Computed values

## Ba<sub>2</sub>Ca(VO)<sub>2</sub>(PO<sub>4</sub>)<sub>4</sub> in Pc, monoclinic
r2SCAN shifted to the HSE06 gap results
refractive index n for 589 nm light polarised at 38° to the c axis: 1.89
n (E ∥ b, λ = 589 nm): 1.90
RI at 589 nm (vibration direction 51° from a): 1.95